{"compound": "Mg2La", "space_group": "P63/mmc", "system": "neutral La-on-Mg antisite (site 2 of 2), 36-atom cell", "method": "HSE06", "density of states within about 0.4 eV of the Fermi level [states/eV per atom]": 0.858}
{"compound": "TiPo", "space_group": "P63/mmc", "system": "Hf substituting for Ti, 25% Hf", "method": "PBEsol", "density of states within about 0.4 eV of the Fermi level [states/eV per atom]": 0.738}
{"compound": "LaYSi2", "space_group": "Amm2", "method": "LDA", "density of states within about 0.4 eV of the Fermi level [states/eV per atom]": 0.641, "energy of mixing from LaSi and YSi in the Cmcm structure [meV/atom]": 45.30}
{"compound": "Y4ZnGa3", "space_group": "Pmm2", "system": "substitutional silicon impurity at the gallium site (site 3 of 3), 1 in every 12 substituted", "method": "vdW-DF2", "density of states within about 0.4 eV of the Fermi level [states/eV per atom]": 0.978}
{"compound": "Ge7Si2C3", "space_group": "Cm", "system": "neutral carbon vacancy (site 3 of 3), periodic cell with 36 atoms", "method": "HSE06", "density of states within about 0.4 eV of the Fermi level [states/eV per atom]": 0.086}
{"compound": "Cu2SnTe3", "space_group": "Imm2", "method": "PBEsol", "remark": "doubtful: the cell isn't fully relaxed", "density of states within about 0.4 eV of the Fermi level [states/eV per atom]": 0.244}
{"compound": "B2 PdCu", "space_group": "Pm-3m", "system": "Re substituting for Pd, 1 in 16", "method": "r²SCAN+SOC", "remark": "doubtful", "density of states within about 0.4 eV of the Fermi level [states/eV per atom]": 0.686}
{"compound": "Ca2Pt7CuP3", "space_group": "I-4m2", "system": "neutral copper interstitial, periodic cell with 26 atoms", "method": "HSE06", "density of states within about 0.4 eV of the Fermi level [states/eV per atom]": 0.285}
{"compound": "Mo6MnFeAl4C4", "space_group": "Cm", "method": "PBEsol", "density of states within about 0.4 eV of the Fermi level [states/eV per atom]": 0.542, "spin polarisation near the Fermi level [%]": -19.14, "largest spin moment on one atom [μB]": 1.564, "energy of mixing from Mo3MnAl2C2 and Mo3FeAl2C2 in the P3m1 structure [meV/atom]": 4.587}
{"compound": "Nb4O5", "space_group": "P42/nmc", "system": "substitutional hafnium impurity at the niobium site, 1 in every 16 substituted", "method": "r2SCAN", "density of states within about 0.4 eV of the Fermi level [states/eV per atom]": 0.283}
{"compound": "Te", "space_group": "Pm-3m", "system": "substitutional indium dopant, 1 in every 64 substituted", "method": "PBEsol", "density of states within about 0.4 eV of the Fermi level [states/eV per atom]": 0.574}
{"compound": "La2Cu3AuAs4", "space_group": "P-4m2", "system": "neutral antisite arsenic on the copper sublattice (4-fold site), periodic cell with 40 atoms", "method": "PBEsol", "density of states within about 0.4 eV of the Fermi level [states/eV per atom]": 0.349}
{"compound": "Ru9Ir7", "space_group": "P3m1", "method": "PBEsol", "density of states within about 0.4 eV of the Fermi level [states/eV per atom]": 0.907}
{"compound": "ZrPtSe2Te2", "space_group": "P3m1", "system": "substitutional arsenic impurity at the selenium site (next to 3 Zr), 1 in every 8 substituted", "method": "vdW-DF-C09", "density of states within about 0.4 eV of the Fermi level [states/eV per atom]": 0.218}
{"compound": "Sc3Ni4P4", "space_group": "C2/m", "system": "neutral antisite nickel on the scandium sublattice (6-fold site), periodic cell with 33 atoms", "method": "r2SCAN", "density of states within about 0.4 eV of the Fermi level [states/eV per atom]": 0.406}
{"compound": "ScPdSi", "space_group": "P31m", "system": "neutral scandium interstitial, periodic cell with 27 atoms", "method": "r2SCAN", "density of states within about 0.4 eV of the Fermi level [states/eV per atom]": 0.413}